Fe2RbCsCl8 (space group C2/m, no. 12) was studied in r2SCAN+U+rVV10, where its electron effective mass m* equals 42.00 m0.

TcAg2I6 (space group R-3, no. 148) was studied in r2SCAN+rVV10, where its electron effective mass m* equals 2.00 m0.

FeMgCuF6 (space group P42nm, no. 102) was studied in r2SCAN+U, where its electron effective mass m* equals 5.60 m0.

Within r2SCAN+U, VO2 (space group Pnma, no. 62) is found to have an electron effective mass m* of 4.30 m0.

C11H16Cl2N2OPd (space group C2, no. 5) was studied in r2SCAN+rVV10, where its electron effective mass m* equals 4.90 m0.

NbGdRa2O6 (space group Fm-3m, no. 225) was studied in DFT (r2SCAN), where its electron effective mass m* equals 0.68 m0.

Within DFT (r2SCAN), Al2SrGeO6 (space group C2/c, no. 15) is found to have an electron effective mass m* of 0.45 m0.

InGd2SbO7 (space group Imma, no. 74) was studied in DFT (r2SCAN), where its electron effective mass m* equals 0.39 m0.